First-principles data

## the gas-phase dissociation PHCl2 → PHCl + Cl
B2GP-PLYP-D3(BJ)//ωB97X-D3(BJ) results
remark: not checked against measurements
bond dissociation energy (BDE) at 0 K: 3.23 eV